Simulation summary

| compound | theory | remark | result |
|---|---|---|---|
| ZnGeAs2 (110)/InGaP2 (112) [zincblende (110)] interface, fit 2 | r2SCAN+rVV10 | not checked against measurements | valence offset (film less substrate) 0.43 eV; conduction offset (film less substrate) -0.36 eV |
| Fd-3m Ge(110) on P-4m2 InGaP2(112) [zincblende (110)], fit 2 | r2SCAN+rVV10 with HSE06 band edges | not checked against measurements | valence offset (film less substrate) 0.95 eV; conduction offset (film less substrate) -0.16 eV |
| TiO2 (112) [I4_1/amd]/Ag2ZnSnS4 (001) interface | r2SCAN+rVV10 with HSE06 band edges | - | valence offset (film less substrate) -2.84 eV; conduction offset (film less substrate) -0.57 eV |
| RbLuSe2 (10-14)/CoSb3 (110) interface | r2SCAN+rVV10 with HSE06 band edges | - | valence offset (film less substrate) -1.35 eV; conduction offset (film less substrate) 0.51 eV |
| PbS (100)/AlInAs2 (001) [zincblende (100)] interface | r2SCAN+rVV10 with HSE06 band edges | - | valence offset (film less substrate) 0.09 eV |
| Zr2N2S (0001)/GeSb2Te4 (0001) interface | r2SCAN+rVV10 with HSE06 band edges | - | valence offset (film less substrate) -0.83 eV |
| SrZn2As2 (0001)/BiF3 (100) interface | r2SCAN+rVV10 with HSE06 band edges | - | valence offset (film less substrate) 4.33 eV |
| Ba4Sb2O (101)/CuGaS2 (103) interface | r2SCAN+rVV10 with HSE06 band edges | - | valence offset (film less substrate) 0.91 eV; conduction offset (film less substrate) -0.32 eV |